{"compound": "tetragonal Ni8Sb (nickel antimonide)", "space_group": "I4/mmm, no. 139", "system": "(1 0 0) slab, slab thickness = 11.3 Å", "method": "HSE06", "remark": "doubtful: it includes the strain energy of another functional's geometry", "specific surface energy [J/m2]": 1.5}
{"compound": "orthorhombic Nb3WMo2 intermetallic", "space_group": "Imma, no. 74", "system": "(0 0 1) slab, slab thickness = 20.3 Å", "method": "r2SCAN+SOC", "remark": "doubtful: it includes the strain energy of another functional's geometry", "specific surface energy [J/m2]": 2.8}